Calculated properties

* PbGe2 in P-3m1, on the lattice of SnGe2: DFT-r2SCAN average nearest-neighbor distance ⟨d$_{NN}$⟩ 2.485 Å, ⟨d⟩ from the Pb site to its 4 NNs 2.699 Å
* KNaCdO2 in C2/m, on the lattice of RbNaCdO2: DFT-HSE06 average nearest-neighbor distance ⟨d$_{NN}$⟩ 2.338 Å, ⟨d⟩ from the K site to its 5 NNs 2.959 Å
* chalcopyrite CuGaTe2 in I-42d, +3% uniaxial strain along [110], other dimensions held: DFT-HSE06 average nearest-neighbor distance ⟨d$_{NN}$⟩ 2.624 Å, smallest first-neighbour distance of tellurium 2.614 Å, distance from Te to its farthest first-shell neighbor 2.673 Å
* hexagonal ordered Rb$_{0.5}$Cs$_{0.5}$InSe$_2$ in P-6m2, with the lattice vectors of RbCsSc$_2$Se$_4$: DFT-r2SCAN average nearest-neighbor distance ⟨d$_{NN}$⟩ 2.938 Å, ⟨d⟩ from the In site to its 6 NNs 2.771 Å
* tetragonal vanadium digermanide (VGe$_2$) in I4/mmm, shear strain of +5.4% between the [001] and [110] directions: DFT-r2SCAN average nearest-neighbor distance ⟨d$_{NN}$⟩ 2.586 Å, smallest first-neighbour distance of vanadium 2.586 Å, distance from V to its farthest first-shell neighbor 2.774 Å
* cubic CaGeF$_6$ in Fm-3m: DFT-r2SCAN average nearest-neighbor distance ⟨d$_{NN}$⟩ 1.853 Å, cell length a 8.082 Å, shortest distance between calcium and a neighbouring atom 2.244 Å [experiment: a = 7.96 Å (ordered ReO3 type, high-temperature form, at or above 390 K)]
* cubic NbW in Fd-3m, with the lattice vectors of TaNb: DFT-r2SCAN average nearest-neighbor distance ⟨d$_{NN}$⟩ 2.861 Å, ⟨d⟩ from the W site to its 8 NNs 2.861 Å
* AlCo3Pt2 in P2/m, on the lattice of FeCo3Pt2: DFT-PBEsol average nearest-neighbor distance ⟨d$_{NN}$⟩ 2.535 Å, ⟨d⟩ from the Al site to its 12 NNs 2.569 Å
* orthorhombic InAuSTe in I2$_1$2$_1$2$_1$, with the lattice vectors of AgInSTe: DFT-r2SCAN average nearest-neighbor distance ⟨d$_{NN}$⟩ 2.607 Å, ⟨d⟩ from the Au site to its 4 NNs 2.661 Å
* MgSn2 in P-62m, on the lattice of MgIn2: DFT-r2SCAN average nearest-neighbor distance ⟨d$_{NN}$⟩ 3.200 Å, ⟨d⟩ from the Sn site to its 12 NNs 3.264 Å
* KNaZn2P2 in P4mm, on the lattice of RbNaZn2P2: DFT-HSE06 average nearest-neighbor distance ⟨d$_{NN}$⟩ 2.719 Å, ⟨d⟩ from the K site to its 9 NNs 3.464 Å
* cubic WSTe in F-43m, with the lattice vectors of SnSTe: DFT-r2SCAN average nearest-neighbor distance ⟨d$_{NN}$⟩ 2.619 Å, ⟨d⟩ from the W site to its 3 NNs 2.376 Å
* Ta4Nb5 in P-3m1, on the lattice of Ta4W5: DFT-r2SCAN average nearest-neighbor distance ⟨d$_{NN}$⟩ 2.769 Å, average Nb-site bond length (first coordination sphere) 2.888 Å
* hexagonal AcNaSbH in P-6m2, uniaxial [0001] strain of +2%, laterally clamped: DFT-HSE06 average nearest-neighbor distance ⟨d$_{NN}$⟩ 2.578 Å, smallest first-neighbour distance of antimony 2.797 Å, distance from Sb to its farthest first-shell neighbor 2.797 Å
* hexagonal AuInBa$_2$As$_2$ in P-6m2, with the lattice vectors of Ba$_2$AgAuAs$_2$: DFT-r2SCAN average nearest-neighbor distance ⟨d$_{NN}$⟩ 2.904 Å, ⟨d⟩ from the In site to its 3 NNs 2.655 Å
* tetragonal VTiZr$_2$N$_4$ in I4/mmm, with the lattice vectors of Zr$_2$TiNbN$_4$: DFT-PBEsol average nearest-neighbor distance ⟨d$_{NN}$⟩ 2.213 Å, ⟨d⟩ from the V site to its 6 NNs 2.220 Å